Computed values

formula, space group, case, functional, remark, result
a free-standing (010) film of 6 cation layers cut from antipolar orthorhombic (Pbca) ZrO2, -, "indexed on a 10.1 × 5.3 × 5.1 Å cell, with 2 H2O taken up on each face per 51 Å² cell", r2SCAN+rVV10, not checked against measurements, "diagonal component of the surface stress tensor along the 5.08 Å cell edge (tension positive) -0.43 N/m; surface stress ⊥ 5.08 Å cell edge (+ tensile, − compressive) -1.85 N/m; absolute shear surface stress along the 5.08 Å lattice vector 0.21 N/m"
C2/m β-Ga2O3 as a free-standing (100) film of 6 cation layers, -, "indices based on a 12.2 × 3.0 × 5.8 Å unit cell, 2×1 supercell, coverage of 2 HCl per 35 Å² on each side", r2SCAN+rVV10, not checked against measurements, average bond length of surface Cl bonded to 1 cation 2.33 Å; ⟨q_Bader⟩ for surface Cl coordinated by 1 cation -0.66 e; average metal–chlorine bond distance for surface Cl bonded to 3 cations 2.53 Å; average q_Bader of surface Cl bound to 3 cations -0.60 e; average metal–oxygen bond distance for surface O bonded to 3 cations 1.88 Å; average q_Bader of surface O bound to 3 cations -1.28 e
"AlMe3 adsorbed on Ru(0001), with a full layer of H in fcc hollows", -, "molecular adsorption, coverage 0.99 nm⁻²", r2SCAN+rVV10, -, smallest interatomic distance between non-bonded adsorbate Al and surface H atoms 2.43 Å; largest change in Al-C bond length on adsorption 0.010 Å
free pair of neutral zinc and silver atoms, -, "lowest-lying state found, classical elastic scattering, repulsive part of the interaction, vs. relative kinetic energy", scalar-relativistic Hartree-Fock, not checked against measurements, momentum-transport cross section for collisions at 100 eV 4.41 Å²; momentum-transport cross section for collisions at 300 eV 2.76 Å²; momentum-transport cross section for collisions at 1000 eV 1.48 Å²; momentum-transport cross section for collisions at 3000 eV 0.801 Å²
a-HfO2 functionalized with OH at 6.7 groups/nm², -, "O atom (bonded to Mo, and to Hf of the surface) of intact adsorbed MoO2Cl2, θ = 0.84 nm⁻²", HSE06 ΔSCF on r2SCAN+rVV10 geometries, "its lab check passed, but had no case like this; one small patch, and a learned potential made the glass", "O 1s binding energy (referenced to the vacuum level of the adsorbate-free surface, calibrated to one measured line) 535.61 eV; O 1s relative binding energy (substrate line set to zero) 1.26 eV"
"wurtzite AlN doped with Si (6.25% of cation sites), charge-compensated by cation vacancies (2.08% of cation sites)", -, "(0001) film, εxx = εyy = 0%, single SQS cell (Al44Si3N48)", r2SCAN, not checked against measurements, lattice constant a 3.098 Å; unit-cell edge c 4.972 Å
"Br-transfer step from adsorbed WOBr3 to the W(110) surface, WOBr3* → WOBr2* + Br*", -, -, harmonic transition-state theory on r2SCAN+rVV10//rev-vdW-DF2, "the same calculation in rev-vdW-DF2 missed its lab check on barriers; the barrier may be too low, as DFT didn't follow the whole path; the path may not begin at the reactant's pose; DFT didn't follow the whole path", "log10(k_rev/s⁻¹) at 300 °C, per site at unit coverages 7.6"
an isolated pair of neutral P and Sb atoms, -, lowest electronic state found, scalar-relativistic r2SCAN, -, highest occupied molecular orbital (HOMO) energy at r = 0.25 Å -6.02 eV; highest occupied molecular orbital (HOMO) energy at r = 0.3 Å -7.44 eV; highest occupied molecular orbital (HOMO) energy at r = 0.35 Å -3.09 eV; highest occupied molecular orbital (HOMO) energy at r = 0.45 Å -2.03 eV; highest occupied molecular orbital (HOMO) energy at r = 0.5 Å -1.72 eV; highest occupied molecular orbital (HOMO) energy at r = 0.6 Å -3.23 eV
"H-transfer step from adsorbed CH2CH2CCCHCHC to the Ir(211) surface, CH2CH2CCCHCHC* → CHCH2CCCHCHC* + H*", -, -, rev-vdW-DF2, not checked against measurements, reaction energy at infinite separation of the adsorbed species -0.28 eV
Zr-Ni-Sn compound Zr2Ni2Sn, "P4/mbm, No. 127", r²SCAN geometry, PBEsol + Boltzmann transport with a constant mean free path, the same calculation in r2SCAN missed its lab check; the mean Hall coefficient's sign depends on the scattering that is assumed; so anisotropic that a polycrystal's value can lie far from the mean, "ordinary RH at 295 K (H ∥ a, low-field limit, negative if electron-like) 0.657 ×10⁻¹⁰ m³/C; ordinary Hall coefficient R0 in the low-field limit (T = 295 K, H ∥ c, negative for electrons) 3.44 ×10⁻¹⁰ m³/C; direction-averaged initial slope dρ_H/dB of the ordinary Hall resistivity at 295 K (negative if electron-like) 1.58 ×10⁻¹⁰ m³/C"
antipolar orthorhombic (Pbca) HfO2 with Si on 6.25% of the cation sites, -, "clamped to the polar phase's (001) plane at +3% biaxial strain, in its own lowest orientation, one quasi-random Hf30Si2O64 cell", LDA, not checked against measurements, relative phase energy with the monoclinic film taken as zero 120.4 meV per formula unit
platinum cluster (n = 6) on a bare alpha-phase Al2O3(0001) substrate, -, most stable flat-lying geometry, r2SCAN+rVV10, "the flat form may be barely stable, or a saddle; the flat form isn't level", "d_min(Pt-Pt) in the cluster 2.49 Å; shortest adsorbate–O(surface) distance 2.11 Å; net Bader charge of the cluster -0.71 e; μ_spin(cluster), Hirshfeld 1.8 Bohr magnetons; cluster–support adhesion energy, E_adh (gas-phase cluster fixed in the adsorbed geometry as reference, positive for binding) 8.04 eV"
Al(C2H5)3 surface species on the mixed Al–Ni termination of NiAl(110) with cyclopentadienyl (Cp) preadsorbed at an areal density of 3.0 nm⁻², -, periodic surface cell of 1.64 square nanometres, r2SCAN+rVV10//rev-vdW-DF2, the same calculation in rev-vdW-DF2 missed its lab check on clean surfaces; the clean surface's cell may differ in width; it binds differently on the clean surface, "E_ads − E_ads(clean surface), positive if weaker 0.31 eV"
gas-phase reaction NCl2 → NCl + Cl, -, -, ωB97M(2)//PBE0-D3(BJ), not checked against measurements, DH_298 (bond dissociation enthalpy) 187.0 kJ/mol
non-crystalline Si3N4 with 4.3 surface NH2 and 4.3 surface NH per square nanometer, -, "reaction Mo(PhEt)2 → Mo(PhEt)* + PhEt (Mo(PhEt)2 = bis(ethylbenzene)molybdenum) at a full inhibitor layer of acetylacetone (enol) (bound by Hacac + NH2* → C5H7O2* + NH3; 3.4 per nm²), less one molecule per cell,, 1.16 nm² periodic slab model", r2SCAN+rVV10, "not checked against measurements; crowded by its periodic images; from a constrained structure, not a true saddle; its edge-sharing tetrahedra may be unusually reactive; one patch of a glass that a learned potential made; the slab has a lower form; the true top may be higher", activation barrier from the adsorbed state 3.44 eV
gallium aluminum nitride GaAl7N8, "Cm, No. 8", "Mo_Ga, alloy with ordered site occupancies", HSE06, less sure for a partly filled d or f shell; the host's gap may be too narrow, acceptor level (0/−1) above Ev 4.19 eV; acceptor level (0/−1) below Ec 1.03 eV